Computed values

We ran r2SCAN meta-GGA on Ge3 O10 Ru2 (space group Cmmm) and found that its magnetic moment is 0.00 μB/atom.
We ran r2SCAN meta-GGA on Ba2 N2 O5 Sr1 Ta2 (space group I4/mmm) and found that its magnetic moment is 0.00 μB/atom.